Calculated properties

crystal, space group, functional, E_f [eV per atom], measured
MgCN2 (magnesium cyanamide), "R-3m, rhombohedral", DFT-LDA, -0.84, "formation enthalpy = -61 kcal/mol, or -0.661 eV/atom (298 K)"
AlAg2Sr, "R3m, rhombohedral", GGA-PBEsol, -0.19, -